Simulation summary

r2SCAN with HSE06's shift predicts that amorphous arsenic-selenium (12 at.% As and 88 at.% Se) (remark: a learned potential made the glass; this method failed a lab check: Tauc gap, between like materials) has a calculated Tauc gap of 1.41 eV. r²SCAN predicts that amorphous In55Hf29Sn16 oxide (remark: a learned potential made the glass) has a static dielectric constant of 16.1. r²SCAN gives amorphous germanium-tellurium-selenium (28 at.% Ge, 62 at.% Te and 10 at.% Se) (remark: a learned potential made the glass) a static dielectric constant of 23.9. r²SCAN gives amorphous Ge32Se60Te8 (remark: a learned potential made the glass) a static dielectric constant of 9.41.